Nb2Mo4Ge3C3 (space group C2/c) by r2SCAN meta-GGA → Nb 4d PDOS per atom integrated over occupied states 4.1, mean energy of the filled niobium 4d states measured from the Fermi level -3.67 eV, Mo 4d PDOS per atom integrated over occupied states 5.2, mean energy of the filled molybdenum 4d states measured from the Fermi level -3.53 eV, Ge 4s PDOS per atom integrated over occupied states 1.4, mean energy of the filled germanium 4s states measured from the Fermi level -9.21 eV
KBaGaTe3 (space group Cmcm) by r²SCAN+rVV10 → Ga 4p PDOS per atom integrated over occupied states 2.0, Te 5s PDOS per atom integrated over occupied states 1.8, tellurium 5s band centre (filled states only, valence band top at zero) -10.26 eV, Te 5p PDOS per atom integrated over occupied states 4.8, tellurium 5p band centre (filled states only, valence band top at zero) -1.59 eV
C4H8N2O2 (space group Pbca) by r²SCAN+rVV10 → N 2p PDOS per atom integrated over occupied states 3.8, nitrogen 2p band centre (filled states only, valence band top at zero) -5.34 eV
Y2Pt4AuGe3 (space group P-4m2) by r2SCAN meta-GGA → Y 4d PDOS per atom integrated over occupied states 2.0, mean energy of the filled yttrium 4d states measured from the Fermi level -3.09 eV, Pt 5d PDOS per atom integrated over occupied states 9.0, mean energy of the filled platinum 5d states measured from the Fermi level -4.04 eV, Au 5d PDOS per atom integrated over occupied states 9.6, mean energy of the filled gold 5d states measured from the Fermi level -4.79 eV
Sn2Se3 (space group R-3c) by r²SCAN+rVV10 → Sn 5s PDOS per atom integrated over occupied states 1.6, mean energy of the filled tin 5s states measured from the Fermi level -6.71 eV, Sn 5p PDOS per atom integrated over occupied states 1.9, Se 4p PDOS per atom integrated over occupied states 4.5, mean energy of the filled selenium 4p states measured from the Fermi level -2.91 eV
LuOBr (space group P4/nmm) by r²SCAN+rVV10 → Br 4p PDOS per atom integrated over occupied states 5.4, bromine 4p band centre (filled states only, valence band top at zero) -1.51 eV
CaPdAuGe2 (space group I-4m2) by r2SCAN meta-GGA → Ge 4p PDOS per atom integrated over occupied states 3.2, mean energy of the filled germanium 4p states measured from the Fermi level -3.45 eV
LiP4N7 (space group Pmn21) by r2SCAN meta-GGA → P 3p PDOS per atom integrated over occupied states 1.5, phosphorus 3p band centre (filled states only, valence band top at zero) -7.00 eV, N 2p PDOS per atom integrated over occupied states 4.3, nitrogen 2p band centre (filled states only, valence band top at zero) -3.74 eV
Bi7Fe3Ti3O21 (space group Cm) by r²SCAN+U → Bi 6s PDOS per atom integrated over occupied states 1.7, bismuth 6s band centre (filled states only, valence band top at zero) -8.73 eV, Bi 6p PDOS per atom integrated over occupied states 1.3, bismuth 6p band centre (filled states only, valence band top at zero) -3.82 eV, Fe 3d PDOS per atom integrated over occupied states 5.7, iron 3d band centre (filled states only, valence band top at zero) -5.64 eV
Mg2Rh4Zn3 (space group C2/m) by r2SCAN meta-GGA → Rh 4d PDOS per atom integrated over occupied states 8.8, mean energy of the filled rhodium 4d states measured from the Fermi level -2.06 eV, Zn 3d PDOS per atom integrated over occupied states 10, mean energy of the filled zinc 3d states measured from the Fermi level -7.03 eV
GaAlS3 (space group Pnma) by r2SCAN meta-GGA → Ga 4s PDOS per atom integrated over occupied states 0.9, gallium 4s band centre (filled states only, valence band top at zero) -7.14 eV, Ga 4p PDOS per atom integrated over occupied states 1.7, Al 3p PDOS per atom integrated over occupied states 1.7, S 3p PDOS per atom integrated over occupied states 4.6, sulfur 3p band centre (filled states only, valence band top at zero) -2.24 eV
ZrTi2Ni3PdAs4 (space group Pm) by r2SCAN meta-GGA → Pd 4d PDOS per atom integrated over occupied states 9.1, mean energy of the filled palladium 4d states measured from the Fermi level -4.15 eV, As 4s PDOS per atom integrated over occupied states 1.6, mean energy of the filled arsenic 4s states measured from the Fermi level -12.25 eV, As 4p PDOS per atom integrated over occupied states 3.8, mean energy of the filled arsenic 4p states measured from the Fermi level -4.41 eV
C2H7FeO8P (space group P21/c) by r²SCAN+U+rVV10 → Fe 3d PDOS per atom integrated over occupied states 6.2, iron 3d band centre (filled states only, valence band top at zero) -3.15 eV, H 1s PDOS per atom integrated over occupied states 0.4, hydrogen 1s band centre (filled states only, valence band top at zero) -8.54 eV, C 2p PDOS per atom integrated over occupied states 2.2, carbon 2p band centre (filled states only, valence band top at zero) -7.11 eV
TaCo (space group R-3m) by r2SCAN meta-GGA → Ta 5d PDOS per atom integrated over occupied states 4.1, mean energy of the filled tantalum 5d states measured from the Fermi level -2.52 eV, Co 3d PDOS per atom integrated over occupied states 7.8, mean energy of the filled cobalt 3d states measured from the Fermi level -2.38 eV
C6H16GaNO (space group P21) by r²SCAN+rVV10 → N 2p PDOS per atom integrated over occupied states 3.6, nitrogen 2p band centre (filled states only, valence band top at zero) -4.97 eV, H 1s PDOS per atom integrated over occupied states 0.7, hydrogen 1s band centre (filled states only, valence band top at zero) -5.26 eV, Ga 4s PDOS per atom integrated over occupied states 0.8, gallium 4s band centre (filled states only, valence band top at zero) -5.40 eV
C24H28N2O6 (space group P-1) by r²SCAN+rVV10 → N 2p PDOS per atom integrated over occupied states 4.1, nitrogen 2p band centre (filled states only, valence band top at zero) -6.19 eV
PtCuZn (space group P3m1) by r2SCAN meta-GGA → Pt 5d PDOS per atom integrated over occupied states 9.3, mean energy of the filled platinum 5d states measured from the Fermi level -3.31 eV, Cu 3d PDOS per atom integrated over occupied states 9.8, mean energy of the filled copper 3d states measured from the Fermi level -2.75 eV, Zn 3d PDOS per atom integrated over occupied states 10, mean energy of the filled zinc 3d states measured from the Fermi level -7.52 eV
CuAu3In (space group Pmmn) by r2SCAN meta-GGA → Cu 3d PDOS per atom integrated over occupied states 9.8, mean energy of the filled copper 3d states measured from the Fermi level -2.27 eV, Au 5d PDOS per atom integrated over occupied states 9.7, mean energy of the filled gold 5d states measured from the Fermi level -4.79 eV, In 5s PDOS per atom integrated over occupied states 1.3, mean energy of the filled indium 5s states measured from the Fermi level -5.70 eV
Ba2PdO3 (space group Immm) by r2SCAN meta-GGA → Ba 5p PDOS per atom integrated over occupied states 5.8, barium 5p band centre (filled states only, valence band top at zero) -11.68 eV, Pd 4d PDOS per atom integrated over occupied states 8.6, palladium 4d band centre (filled states only, valence band top at zero) -2.73 eV, O 2p PDOS per atom integrated over occupied states 5.2, oxygen 2p band centre (filled states only, valence band top at zero) -2.57 eV
C6H8N4S (space group C2/c) by r²SCAN+rVV10 → S 3p PDOS per atom integrated over occupied states 4.5, sulfur 3p band centre (filled states only, valence band top at zero) -1.26 eV
IrAsP (space group P21/c) by r2SCAN meta-GGA → Ir 5d PDOS per atom integrated over occupied states 7.8, iridium 5d band centre (filled states only, valence band top at zero) -3.50 eV, As 4s PDOS per atom integrated over occupied states 1.7, arsenic 4s band centre (filled states only, valence band top at zero) -11.05 eV, As 4p PDOS per atom integrated over occupied states 3.4, arsenic 4p band centre (filled states only, valence band top at zero) -3.62 eV
Cs3CeAc3Te8 (space group R-3m) by r²SCAN+rVV10 → Ac 5f PDOS per atom integrated over occupied states 0.4, actinium 5f band centre (filled states only, valence band top at zero) -1.76 eV, Te 5s PDOS per atom integrated over occupied states 1.7, tellurium 5s band centre (filled states only, valence band top at zero) -9.49 eV, Te 5p PDOS per atom integrated over occupied states 4.7, tellurium 5p band centre (filled states only, valence band top at zero) -1.00 eV
Tl3RuCl7 (space group Cm) by r²SCAN+rVV10 → Tl 6s PDOS per atom integrated over occupied states 1.9, thallium 6s band centre (filled states only, valence band top at zero) -3.66 eV, Tl 6p PDOS per atom integrated over occupied states 0.8, Ru 4d PDOS per atom integrated over occupied states 6.3, ruthenium 4d band centre (filled states only, valence band top at zero) -3.21 eV, Cl 3p PDOS per atom integrated over occupied states 5.3
Tl2MnIn2Cl6 (space group C2/m) by r²SCAN+U+rVV10 → Tl 6s PDOS per atom integrated over occupied states 1.9, thallium 6s band centre (filled states only, valence band top at zero) -4.35 eV, Tl 6p PDOS per atom integrated over occupied states 0.8, Mn 3d PDOS per atom integrated over occupied states 5.2, manganese 3d band centre (filled states only, valence band top at zero) -3.74 eV, In 5s PDOS per atom integrated over occupied states 1.8
CeRh4B4 (space group P42/nmc) by r2SCAN meta-GGA → Ce 5d PDOS per atom integrated over occupied states 2.2, mean energy of the filled cerium 5d states measured from the Fermi level -3.65 eV, Ce 4f PDOS per atom integrated over occupied states 1.1, mean energy of the filled cerium 4f states measured from the Fermi level -0.92 eV, Rh 4d PDOS per atom integrated over occupied states 8.1, mean energy of the filled rhodium 4d states measured from the Fermi level -3.53 eV
SrTaO2N (space group Cc) by r2SCAN meta-GGA → Ta 5d PDOS per atom integrated over occupied states 2.5, tantalum 5d band centre (filled states only, valence band top at zero) -4.27 eV, O 2p PDOS per atom integrated over occupied states 5.1, oxygen 2p band centre (filled states only, valence band top at zero) -3.69 eV, N 2p PDOS per atom integrated over occupied states 4.3, nitrogen 2p band centre (filled states only, valence band top at zero) -2.35 eV
Y3RhIr2 (space group P4/mmm) by r2SCAN meta-GGA → Y 4d PDOS per atom integrated over occupied states 2.1, mean energy of the filled yttrium 4d states measured from the Fermi level -2.75 eV, Rh 4d PDOS per atom integrated over occupied states 8.5, mean energy of the filled rhodium 4d states measured from the Fermi level -2.37 eV, Ir 5d PDOS per atom integrated over occupied states 8.1, mean energy of the filled iridium 5d states measured from the Fermi level -2.58 eV
GaPuO3 (space group Pnma) by r²SCAN+U → Ga 4s PDOS per atom integrated over occupied states 0.4, gallium 4s band centre (filled states only, valence band top at zero) -8.16 eV, Ga 4p PDOS per atom integrated over occupied states 0.7, gallium 4p band centre (filled states only, valence band top at zero) -6.07 eV, Pu 6d PDOS per atom integrated over occupied states 1.1, plutonium 6d band centre (filled states only, valence band top at zero) -5.05 eV
tavorite-type LiTiO(PO4) by r2SCAN meta-GGA → Ti 3d PDOS per atom integrated over occupied states 1.9, titanium 3d band centre (filled states only, valence band top at zero) -2.94 eV, P 3p PDOS per atom integrated over occupied states 1.0, phosphorus 3p band centre (filled states only, valence band top at zero) -5.21 eV, O 2p PDOS per atom integrated over occupied states 5.0, oxygen 2p band centre (filled states only, valence band top at zero) -2.55 eV
Ba2PdAs2 (space group C2/m) by r²SCAN+rVV10 → As 4p PDOS per atom integrated over occupied states 4.3, mean energy of the filled arsenic 4p states measured from the Fermi level -1.94 eV
FrAm(SeO4)2 (space group P-1) by r2SCAN meta-GGA → O 2p PDOS per atom integrated over occupied states 4.8, oxygen 2p band centre (filled states only, valence band top at zero) -3.96 eV
Li5AlS4 (space group P21/m) by r2SCAN meta-GGA → Al 3p PDOS per atom integrated over occupied states 1.7, S 3p PDOS per atom integrated over occupied states 5.2, sulfur 3p band centre (filled states only, valence band top at zero) -1.57 eV